Simulation summary

RPBE on r2SCAN+rVV10 geometries predicts that a short-circuited TiB2(0001)/ZrO2(001)/TiB2(0001) capacitor with a polar Pca2_1 film and B-terminated electrodes (8 cation layers, mismatch taken up by straining the AlB2-type TiB2, abrupt interfaces, no domain walls, P = 0 taken at cubic fluorite) (remark: the same calculation in HSE06 missed its lab check) has a conduction-band offset from the electrode Fermi level (P away from the interface) of 1.37 eV, a Schottky barrier for electrons ΦBn (P toward the contact) of 2.03 eV, a depth of the valence-band maximum below the electrode Fermi level (P away from the interface) of 2.62 eV and a hole injection barrier at the electrode to which the polarization points of 1.96 eV.